Calculated properties

r2SCAN+rVV10 gives the etch step *AlCl + HCl(g) → *AlCl-Cl + H (on 1 Cl) (HCl splitting its H-Cl bond; once the site has reacted with 1 HCl) on clean amorphous Al$_{2}$O$_{3}$ surface (initial-state d(Al–O) = 1.71, 1.79, 1.82 Å, d(Al–Cl) = 2.11 Å, 1.11 nm² surface cell) (remark: one patch of a glass that a learned potential made) a Al-Cl distance at the transition state (a bond that the reaction forms) of 2.58 Å and a scissile Cl–H bond length in the transition structure of 1.39 Å.